Simulation summary

With PBEsol+DMFT at 600 K, we obtain for MnThSbN (space group #129) (double counting: following, kelvin: 600) a magnetic ions' share of the states at the poorer edge of the gap by DMFT, taken as 0 if there is no gap or a wide band sets it of 18 %.
With r2SCAN+U, we obtain for CsWF4 (space group P4/mmm) a largest atomic moment of 1.47 μB, a magnetisation of 0.00 T and a lead of parallel spins over the best other order of -69 meV per magnetic atom.
With r²SCAN, we obtain for PbTl2Rh3 (space group #187) a volume of 20.8 Å³ per atom.
With r²SCAN, we obtain for ZrNi4Sb (space group F-43m) a largest atomic moment of 0.35 μB, a magnetisation of 0.16 T, a size of the spin polarisation at Fermi level of 56 % and a lead of parallel spins over the best other order of 31 meV per magnetic atom.
Calculations on S6O (space group #4) with r2SCAN+D4 yield a volume of 22.7 Å³ per atom.
Calculations on TiTaRe (space group I4mm) with r²SCAN yield a density of 14.19 g/cm³, an energy above competing phases of 34 meV/atom, a cohesive energy of 7.07 eV/atom and a states at Fermi level of 0.83 per eV per atom.
With r²SCAN, we obtain for Ca2Rh3Be (space group R-3m) a calculated band gap of 0.00 eV.
Calculations on Al3LuSe6 (space group #163) with r2SCAN+rVV10 yield a density of 3.58 g/cm³, an energy above competing phases of 29 meV/atom and a cohesive energy of 4.44 eV/atom.
With HSE06, we obtain for CdF (space group #139) a volume of 17.5 Å³ per atom.
With r2SCAN+U, we obtain for Pr4Mn3GeO12 (space group P-1) (remark: 4f moments left out) a largest atomic moment of 4.07 μB, a magnetisation of 0.62 T and a lead of parallel spins over the best other order of 22 meV per magnetic atom.
With PBE, we obtain for LiB3 (space group P4/mbm) a formation energy of -0.24 eV per atom.
Calculations on LuRuCdH6 (space group F-43m) with PBEsol yield a logarithmic mean energy of the phonons that couple of 23.8 meV, a London penetration depth without defects of 120 nm, a coherence length without defects of 1 nm, a spread of the superconducting gap over the Fermi surface of 25 % and a product of λ and the phonons' mean square energy of 15704 meV².
Calculations on AuNi (space group #123) with PBEsol yield a net magnetic moment of 0.17 μB per atom.
With r²SCAN, we obtain for Be2Os3Ta3Si (space group #189) a formation energy of -0.58 eV per atom.
Calculations on Ru2TeSe3 (space group R-3) with r²SCAN yield a formation energy of -0.41 eV per atom.
With r2SCAN+rVV10, we obtain for KCrO2(AsO4) (space group P-1) a formation energy of -1.67 eV per atom.